Calculated properties

HSE06 on r2SCAN geometries gives a Zn atom (bonded to 4 O at 1.94 to 2.07 Å) in non-crystalline Ga-Zn oxide of metal composition Ga:Zn = 1:5 (quenched sample no. 3, free of defects) (remark: such values missed their lab check; a learned potential made the glass) a ⁶⁷Zn quadrupolar coupling constant C_Q of 33.5 MHz.

LAK on r2SCAN geometries predicts that a Zn atom (neighbours O at 1.82, 1.84 and 1.97 Å; nearest metal Zn at 2.75 Å; 2.13 Å from the defect) at an O vacancy (charge +2; the missing O was bonded to 2 Ga and 2 Zn; nearest metals Zn at 2.1 Å, Ga at 2.5 Å, Ga at 2.6 Å, Ga at 2.6 Å and Zn at 2.7 Å) in non-crystalline Ga-Zn oxide of metal composition Ga:Zn = 1:2 (remark: such values missed their lab check; a learned potential made the glass) has a ⁶⁷Zn quadrupolar coupling constant C_Q of 53.2 MHz and an asymmetry parameter η of the electric field gradient tensor of 0.56.

HSE06 on r2SCAN geometries gives a Zn atom (bonded to 5 O and 1 H; to 6 O without the defect; 1.72 Å from the defect) at interstitial H (charge -1; as H on metal; nearest metals Zn at 1.7 Å, Zn at 1.7 Å, Zn at 2.6 Å, Zn at 2.7 Å and Zn at 2.9 Å) in non-crystalline In-Zn oxide of metal composition In:Zn = 1:2 (remark: such values missed their lab check; a learned potential made the glass; usually not the lowest form at this charge; includes a lasting rearrangement of the glass) a ⁶⁷Zn quadrupolar coupling constant C_Q of -23.6 MHz.